Simulation summary

RbIBr (I4/mmm, no. 139) by r2SCAN+rVV10 → electrons per atom (filled shells, Rb 4p) 6.0, band centre from the valence band top (filled shells, Rb 4p) -9.53 eV, electrons per atom (filled shells, I 5p) 5.1, band centre from the valence band top (filled shells, I 5p) -1.61 eV, electrons per atom (filled shells, Br 4p) 5.7, band centre from the valence band top (filled shells, Br 4p) -1.12 eV